r2SCAN shifted to the HSE06 gap run on Y3AgSnS7 [No. 173] finished: refractive index at 589 nm (across c) = 2.78, refractive index at 589 nm (along c) = 2.86
r2SCAN+rVV10 shifted to the HSE06 gap run on Na3PbIn3Br8 [No. 166] finished: refractive index at 589 nm (across c) = 2.13, refractive index at 589 nm (along c) = 2.17
r2SCAN shifted to the HSE06 gap+SOC run on CsTlAg2Cl4 [No. 23] finished: refractive index at 589 nm (along a) = 1.98, refractive index at 589 nm (along b) = 1.97, refractive index at 589 nm (along c) = 1.92
r2SCAN+U shifted to the HSE06 gap run on CrSnF4 [No. 109] finished: refractive index at 589 nm (across c) = 1.76, refractive index at 589 nm (along c) = 1.81
r2SCAN+U shifted to the HSE06 gap run on Fe2SiO4 [R-3] finished: refractive index at 589 nm (across c) = 1.99, refractive index at 589 nm (along c) = 1.96 [expt.: Fe2SiO4 (fayalite, Pnma): refractive index = 1.86 (at 589 nm, anisotropic crystal); Fe2SiO4 (olivine, Pnma): refractive index = 1.865 (at 589 nm, mean index)]
r2SCAN+rVV10 shifted to the HSE06 gap run on C14H10N4O6S [No. 2] finished: refractive index at 589 nm (at 30° from b) = 1.90, refractive index at 589 nm (at 26° from a) = 2.24, refractive index at 589 nm (at 17° from c) = 2.86
r2SCAN+U shifted to the HSE06 gap run on V3OF5 [No. 12] finished: refractive index at 589 nm (at 19° from a) = 1.05, refractive index at 589 nm (at 40° from c) = 1.33, refractive index at 589 nm (along b) = 1.63
r2SCAN shifted to the HSE06 gap run on BaSc2O(BO3)2 [R32] finished: refractive index at 589 nm (across c) = 1.62, refractive index at 589 nm (along c) = 1.64
r2SCAN+rVV10 shifted to the HSE06 gap run on K3Ac2PuSe6 [No. 12] finished: refractive index at 589 nm (perpendicular to the ab plane) = 2.05, refractive index at 589 nm (along b) = 2.18, refractive index at 589 nm (along a) = 2.18
r2SCAN shifted to the HSE06 gap run on LaPaN2Se [I4mm] finished: refractive index at 589 nm (across c) = 3.19, refractive index at 589 nm (along c) = 2.93
r2SCAN shifted to the HSE06 gap run on Sm2DyYN4 [No. 10] finished: refractive index at 589 nm (nearly perpendicular to the ab plane) = 2.82, refractive index at 589 nm (along b) = 2.83, refractive index at 589 nm (at 4° from a) = 2.84
r2SCAN+U shifted to the HSE06 gap run on CaFe2NpO6 [No. 1] finished: refractive index at 589 nm (at 32° from a) = 1.89, refractive index at 589 nm (at 44° from c) = 2.40, refractive index at 589 nm (at 13° from b) = 2.61
r2SCAN+U shifted to the HSE06 gap run on Y3VO6 [No. 36] finished: refractive index at 589 nm (along a) = 1.99, refractive index at 589 nm (along b) = 2.02, refractive index at 589 nm (along c) = 2.06
r2SCAN shifted to the HSE06 gap run on Tb2OS2 [No. 14] finished: refractive index at 589 nm (at 45° from a) = 2.42, refractive index at 589 nm (at 35° from c) = 2.50, refractive index at 589 nm (along b) = 2.50
r2SCAN shifted to the HSE06 gap run on NaGd(SeO4)2 [P-1] finished: refractive index at 589 nm (at 22° from b) = 1.75, refractive index at 589 nm (at 40° from c) = 1.75, refractive index at 589 nm (at 18° from a) = 1.81
r2SCAN+U shifted to the HSE06 gap run on beta-KCeF4 finished: refractive index at 589 nm (along a) = 1.50, refractive index at 589 nm (along b) = 1.51, refractive index at 589 nm (along c) = 1.50